- atomic nitrogen adsorbed on the scandium-terminated (010) surface of ScSi, axes c < a < b, the most weakly bound atom of an adsorbed layer of 10.3 N atoms/nm² (6 per cell), with the others left on the surface, most stable site: rev-vdW-DF2 maximum host displacement Δr_max due to all N atoms in the cell 0.99 Å, host-lattice strain energy per cell due to all N atoms 4.99 eV
- Si/Ti-terminated TiSi(210) with H at the transition state for inward diffusion, axes b < c < a, 1.0 H atoms/nm², between its most stable site on the surface and that up to 2.15 Å deep: rev-vdW-DF2 maximum host-atom displacement Δr_max 0.20 Å, elastic energy of the host crystal 0.16 eV